{"compound": "Pt(111)/Pca2_1-Hf0.5Zr0.5O2(111)/Pt(111) junction in short circuit", "system": "6 cation planes thick, ordered alloy, fcc Pt strained to fit the film, abrupt single-domain model, polarization counted from cubic fluorite, with 1/2 O added and 1/2 H added for each outermost cation at its top interface, polarized toward the top interface, at the interface that the polarization points away from", "method": "r2SCAN+rVV10", "remark": "not checked against measurements; an electrode reconstructed", "areal density of contacts from the film's Zr to the electrode's Pt [per nm²]": 11.0, "shortest length of contacts from the film's Zr to the electrode's Pt [Å]": 3.14, "mean length of contacts from the film's Zr to the electrode's Pt [Å]": 3.44}